Simulation summary

| formula | symmetry | system | method | remark | result |
|---|---|---|---|---|---|
| α-cristobalite SiO2(101) with 4.9 single silanols per nm² | - | Y atom (in C12H14O3Y; bonded to 9 C, and to 2 O of the surface) of the adsorbed product of the step O-Y(MeCp)2* + O3 → O-Y(MeCp)(MeCpO3)* (earlier: Y(MeCp)3 binds at O-H and loses MeCp as MeCpH), coverage 0.61 per nm² | r²SCAN on r²SCAN+rVV10 geometries | the product may have lower forms | Bader charge of Y (ground state) 2.04 e; Bader charge of Y (with the core hole, counting its charge) 2.15 e; adsorbate's gain of Bader electrons with the core hole (which overstates the charge transfer) 0.18 |
| clean m-HfO2(001) | - | etch step *HfF2 + HF(g) → *HfF2-F + H (on 1 O), where F is shared with Hf (HF splitting its H-F bond; once the site has reacted with 2 HF), in-plane supercell area: 1.06 nm2 | r²SCAN+rVV10 | not checked against measurements; a barrierless path may exist; a higher saddle may lie on the way; a lower path may exist; the product is barely a minimum; the saddle covers only a later part of the step; the saddle covers only part of the step; the saddle may be that of another motion; the surface is metastable, as it has a lower form | reverse barrier 0.00 eV |
| rock salt Zn0.67Mg0.33O with S on 2.08% of the anion sites | - | stress-free, one quasi-random Zn32Mg16O47S cell | r²SCAN+rVV10 | not checked against measurements | lattice constant a 4.256 Å |
| hydroxylated anatase-phase TiO2 (001), terminal OH site density 4.7 per nm² | - | reaction O-TiBr3* + H2O → O-TiBr2(OH)* + HBr (co-reactant's ligand exchange; following O-H* + TiBr4 → O-TiBr3* + HBr; the grafted Ti is bonded to one O and one OH of the surface), 1.28 nm² simulation cell | RPBE//r²SCAN+rVV10 | not checked against measurements | adsorption energy before reaction (negative if bound) 0.14 eV; reaction energy (from the separated reactants to the separated products) 0.21 eV; reaction energy (from the separated reactants to the separated products, at the best site found) 0.20 eV; reaction energy (from the separated reactants to the adsorbed products, before desorption) 0.51 eV; desorption energy of the gaseous product -0.30 eV |
| bare β-Si3N4(0001) | - | C atom (in C5HF6O2; bonded to O and 2 C, and to N of the surface; one of 2 alike) of reacted hexafluoroacetylacetone (enol) (split into C5HF6O2 (on N and Si) and H (on N)), coverage 0.67 per nm² | r²SCAN+rVV10 | the surface is metastable, as it has a lower form; other products may be lower | bond length C-O 1.46 Å; bond length C-C 1.56 Å; bond length C-N (to the surface) 1.47 Å; height above the adsorbate-free surface's top heavy atom 1.0 Å |
| layer of atomic N on the ferromagnetic Co(0001) surface | - | N coverage of 10.5 atoms/nm² | BEEF-vdW on rescaled rev-vdW-DF2 geometries | the same calculation in rev-vdW-DF2 missed its lab check on pure metals | mean adsorption energy per N atom (N taken from gaseous NH3 minus 3/2 H2, negative if exothermic) 1.00 eV |
| C2H5* on Cl-precovered Rh(111), 6.0 Cl nm⁻² | - | periodic surface cell of 1.01 square nanometres | rev-vdW-DF2 | - | shortest bond from adsorbate C to surface Rh 2.12 Å; longest C-H bond length within the adsorbate 1.11 Å; C-C bond length within the adsorbate 1.51 Å |
| amorphous Ga2O3 | - | O atom (bonded to 4 Ga; 3.95 Å from the defect) at an O vacancy (charge 0; the missing O was bonded to 4 Ga; nearest metals Ga at 1.2 Å, Ga at 1.7 Å, Ga at 2.2 Å, Ga at 2.5 Å and Ga at 3.5 Å) | r²SCAN | such values missed their lab check; a learned potential made the glass | quadrupole coupling C_Q of ¹⁷O 2.99 MHz; field-gradient asymmetry η 0.67 |
| gaseous Co(acac)(C4H6) | - | name: (acetylacetonato)(butadiene)cobalt | binary-encounter-Bethe (BEB) theory on Hartree-Fock orbitals with an ωB97M-V threshold | not checked against measurements; spin-contaminated | total electron-impact ionization cross section at 50 eV 23.2 Å²; total electron-impact ionization cross section at 70 eV 25.3 Å²; total electron-impact ionization cross section at 100 eV 25.3 Å²; total electron-impact ionization cross section at 200 eV 21.1 Å²; total electron-impact ionization cross section at 500 eV 13.0 Å²; total electron-impact ionization cross section at 1000 eV 8.02 Å² |
| (01-12) InF3 | - | ligand transfer F* + AlCl(CH3)2 → CH3* + AlFCl(CH3), which hands CH3 to a top In atom (originally bonded to 6 F), in-plane supercell area: 1.17 nm2 | rev-vdW-DF2//r²SCAN+rVV10 | r2SCAN+rVV10 missed its lab check on barriers; a more strongly bound state lies off this path | overall barrier (largest rise from any state to a later one, desorption included) 1.47 eV |
| rutile GeO2 | P4_2/mnm | Co interstitial, in the lowest-energy configuration along its migration path | r²SCAN | a rival form or path lies close; not checked against measurements | lowest principal value of the elastic dipole (positive if it expands the crystal) (charge +3, Fermi level at the valence band top) 10.3 eV; middle principal value of the elastic dipole (positive if it expands the crystal) (charge +3, Fermi level at the valence band top) 15.6 eV; highest principal value of the elastic dipole (positive if it expands the crystal) (charge +3, Fermi level at the valence band top) 35.0 eV |
| SiO2/4H-SiC (polar faces) | - | Si vacancy (charge -3; spin moment 1 μB; 3.8 Å into the 4H-SiC from the interface at the C face (000-1) of 4H-SiC; nearest its centre are C at 2.0 Å, C at 2.1 Å and C at 2.1 Å) in a stack | PBEsol on HSE06 geometries | atoms' shifts narrowly missed their lab check; one small model of the interface | initial-state Si 2p binding-energy shift caused by the defect (one atom 3.0 Å from the defect's centre, the highest in value of 3 sorts there) -1.42 eV; initial-state Si 2p binding-energy shift caused by the defect (one atom 3.1 Å from the defect's centre, the 3rd highest in value of 3 sorts there) -1.50 eV; initial-state Si 2p binding-energy shift caused by the defect (one atom 3.1 Å from the defect's centre, the 2nd highest in value of 3 sorts there) -1.36 eV; initial-state Si 2p binding-energy shift caused by the defect (mean over 2 atoms 3.1 Å from the defect's centre, the highest in value of 3 sorts there) -1.27 eV; initial-state Si 2p binding-energy shift caused by the defect (one atom 3.2 Å from the defect's centre) -1.67 eV; initial-state C 1s binding-energy shift caused by the defect (one atom 3.6 Å from the defect's centre) -1.18 eV |